Crystal; Space group; Functional; Volume [A^3/atom]
SiBCP; P3m1; r2SCAN meta-GGA; 11.2
Pt5Hf4GeS20; C2/m; r²SCAN+rVV10; 20.9
InNb2O6; C2/m; r2SCAN meta-GGA; 13.5
AgIr3S6; C2/m; HSE06 hybrid DFT; 19.2